Hf₃ZrN₃ (R3m, #160), (112̄0) surface plane, film thickness 8.0 Å by r2SCAN meta-GGA → computed band gap 0.0 eV